Computed values

compound & system & theory & Sn-O distance (bond to the leaving group) [Å] & magnitude of the imaginary frequency [cm-1] & Sn-F distance (forming bond) [Å] & angle between the forming bond and the bond to the leaving group [degrees] \\
\hline
second transition state in the aqueous cleavage of the Sn-O bond of Sn(OH)3-OSi(OH)3 (a cluster model of a silicate of Sn) by HF2⁻ & 3 further explicit waters, etchant at 1 mol/L, a path on which the metal first binds the new group; at this point: Sn-F forms and 2 H transfers & B3LYP-D4/C-PCM & 2.048 & 72 & 3.139 & 85 \\